Computed values

Q: What does MACE-MPA-0 (machine-learned potential) give for RuIrCo (No. 44)?
A: The E_f is 0.05 eV/atom.

Task: estimate the DFT-LDA result for B2 CoAl (Pm-3m).
Answer: E_f -0.64 eV/atom
As measured, it has a formation enthalpy of -26.4 kcal/mol (298 K).

Task: estimate the DFT (PBE) result for ordered Al0.75Ga0.25As (No. 215).
Answer: E_f -0.45 eV/atom

Task: estimate the DFT (PBEsol) result for ordered ReNi2Ga0.5Al0.5 (No. 12).
Answer: E_f -0.02 eV/atom

Task: estimate the r2SCAN+D3(BJ) result for ordered Sc0.5In0.5N (No. 12).
Answer: E_f -1.10 eV/atom

Q: What does r2SCAN+rVV10 give for a sheet of ZrTeSe (remark: doubtful: it includes the strain energy of another functional's geometry)?
A: The E_f is -1.21 eV/atom.

Q: What does DFT (PBE) give for bismuth oxytelluride (No. 139)?
A: The E_f is -0.87 eV/atom.

Q: What does RPBE give for a 2D form of ScGeSbTe4 (No. 160) (1-layer slab) (remark: doubtful: it includes the strain energy of another functional's geometry)?
A: The E_f is -0.29 eV/atom.

Q: What does DFT-LDA give for a sheet of SnGeBi4Te8 (C2/m) (1 layer) (remark: doubtful: it includes the strain energy of another functional's geometry)?
A: The E_f is -0.15 eV/atom.

Task: estimate the DFT (PBEsol) result for Sc2Hf2Cu3Ag (No. 107).
Answer: E_f -0.15 eV/atom

Q: What does DFT (PBEsol) give for Pa2SO3 (No. 224)?
A: The E_f is -2.70 eV/atom.

Task: estimate the DFT (PBEsol) result for Li5Mg (No. 187).
Answer: E_f -0.01 eV/atom

Q: What does PET-OMat-S (machine-learned potential) give for AuCuSn2 (No. 156)?
A: The E_f is -0.13 eV/atom.

Task: estimate the DFT (PBEsol) result for ScAlN2 (P3m1).
Answer: E_f -1.57 eV/atom

Task: estimate the DFT (r2SCAN) result for SnC2Si5 (Cm).
Answer: E_f 0.25 eV/atom

Task: estimate the DFT (PBEsol) result for ordered TiGa0.5Al0.5 (No. 47).
Answer: E_f -0.47 eV/atom

Q: What does TPSS give for Nb3W2C2N3 (P3m1)?
A: The E_f is -0.74 eV/atom.

Task: estimate the PET-OMat-S (machine-learned potential) result for Li3Sc2AlAs3I3 (No. 157).
Answer: E_f -0.92 eV/atom

Q: What does DFT (PBEsol) give for B8As3PSb4 (No. 119)?
A: The E_f is 0.20 eV/atom.

Q: What does PBEsol+SOC give for WSn2 (No. 180) (remark: doubtful: it includes the strain energy of another functional's geometry)?
A: The E_f is 0.45 eV/atom.

Q: What does DFT-LDA give for Zr3GeSi2N8 (Pm) (remark: doubtful: it includes the strain energy of another functional's geometry)?
A: The E_f is -1.24 eV/atom.

Q: What does r2SCAN+D3(BJ) give for NbMo3S4Se4 (No. 6)?
A: The E_f is -0.95 eV/atom.

Q: What does DFT (PBE) give for ordered NiGe0.5Si0.5 (No. 4) (remark: doubtful: it includes the strain energy of another functional's geometry)?
A: The E_f is -0.24 eV/atom.

Task: estimate the vdW-DF-cx result for MgCdGe2P4 (I-4).
Answer: E_f -0.17 eV/atom

Q: What does DFT (PBEsol) give for Pb4SnSe4Te (R3m)?
A: The E_f is -0.49 eV/atom.

Task: estimate the PBE+D3(BJ) result for ordered Sb2Te2.5Se0.5 (No. 6).
Answer: E_f -0.14 eV/atom

Q: What does DFT (PBEsol) give for TaTiNb2O8 (Pmmm) (remark: doubtful)?
A: The E_f is -2.77 eV/atom.

Task: estimate the PET-OMat-S (machine-learned potential) result for Au4Ga2Sn4BiSb (No. 111).
Answer: E_f -0.12 eV/atom

Q: What does PBE+D3(BJ) give for CaHgAs (No. 189) (remark: doubtful: it includes the strain energy of another functional's geometry)?
A: The E_f is -0.64 eV/atom.

Task: estimate the PBE+D3(BJ) result for H3OF (No. 62).
Answer: E_f -1.36 eV/atom

Task: estimate the revPBE result for ordered Zr0.5Ti0.5Si (No. 11) (remark: doubtful: it includes the strain energy of another functional's geometry).
Answer: E_f -0.78 eV/atom

Task: estimate the PET-OMat-S (machine-learned potential) result for Cd3Hg2Se2Te3 (R3m).
Answer: E_f -0.36 eV/atom